GW (G0W0@r2SCAN) predicts that AlOBr [Pca2₁] has a calculated band gap of 6.17 eV.